With r²SCAN+rVV10, we obtain for HgZnSeS in R3m an elastic constant C11 of 93.7 GPa, an elastic constant C12 of 49.5 GPa, an elastic constant C13 of 46.2 GPa, an elastic constant C33 of 110 GPa, an elastic constant C44 of 16.9 GPa and an elastic constant C14 of -7.5 GPa.